Task: estimate the PBE+D3(BJ) result for InGaAl2P4 (space group R3m, rhombohedral).
Answer: average volume per atom 22 Å³ per atom

Task: estimate the revPBE result for In<sub>2</sub>Ga<sub>2</sub>MgCdO<sub>8</sub> (space group Cm) (remark: doubtful: it includes the strain energy of another functional's geometry).
Answer: formation energy per atom -1.6 eV per atom